Simulation summary

Task: estimate the PBEsol on HSE06 geometries result for Ru incorporated on the Sn sublattice (Ru_Sn) in tetragonal rutile tin dioxide (charge +1, spin 3/2, about D2h symmetry, nucleus: Ru with 6 O at 1.95 to 1.98 Å, part of the defect and with the most spin) (remark: transition-metal guests' couplings missed their lab check; the orbital term is left out, and may be large).
Answer: isotropic HFCC of ¹⁰¹Ru 41.0 MHz and dipolar hyperfine coupling T of ruthenium-101 (A∥ = a_iso + 2T) -1.45 MHz